Simulation summary

UBO4 (I41/amd); r2SCAN+U; max. atomic moment 0.88 μB; magnetization 0.00 T; energetic preference for ferromagnetism over the lowest-lying alternative ordering -8 meV per magnetic atom